At the r²SCAN level, La8Au2Zn [C2/m] shows a C46 of 0.0 GPa. At the r²SCAN level, W2As3 [C2/m] shows a C44 of 88.4 GPa, a C55 of 108 GPa, a C66 of 105 GPa, a C15 of 44.6 GPa, a C25 of -16.2 GPa and a C35 of -5.1 GPa.